Computed values

* extra N atom at an interstitial site near the SiO2/Si3N4 interface, 1.1 Å into the amorphous SiO2 from interface 2, bonded to 1 N + 1 Si at charge +1, bonded to 3 Si at charge -3: DFT-HSE06 (remark: one site in one model; a metastable level; includes a wider rearrangement of the stack; the defect moves or rebonds away from this site; not converged with the cell's size; an unsure charge correction; this method missed its lab check) -2/-3 CTL referenced to the VBM of amorphous Si3N4 2.15 eV, thermodynamic transition level (-2/-3), energy below the conduction band minimum of amorphous Si3N4 2.30 eV, -2/-3 CTL referenced to the VBM of amorphous SiO2 4.48 eV, thermodynamic transition level (-2/-3), energy below the conduction band minimum of amorphous SiO2 2.99 eV